DFT results

According to r2SCAN+U, TiMnO<sub>4</sub>(110) (space group No. 65) has a surface energy of 1.26 J/m2. At the r2SCAN+rVV10 level, vanadium dioxyfluoride(110) (space group No. 59) shows a surface energy of 0.11 J/m2. According to hybrid DFT (HSE06), ZnCd<sub>2</sub>HgAs<sub>4</sub> (space group No. 4) has a computed band gap of 0.46 eV. At the DFT (r2SCAN) level, TeSeO<sub>4</sub> (space group No. 26) shows an electronic permittivity by r2SCAN of 4.49. According to r2SCAN+rVV10, BiIn3Te2 (space group I4/mmm) has a density of 7.51 g/cm³, an energy above competing phases of 30 meV/atom, a cohesive energy of 2.86 eV/atom and a states at Fermi level of 0.33 per eV per atom. According to DFT (r2SCAN), Li2CaH4 (space group Pnma) has an energy of formation of -0.48 eV/atom. According to DFT (r2SCAN), WGd<sub>2</sub>O<sub>6</sub> (space group No. 19) (remark: without LO-TO splitting) has a top optical phonon of 834 cm-1. At the DFT (r2SCAN) level, PtYSi<sub>3</sub> (space group No. 107) shows a bulk modulus of 131 GPa.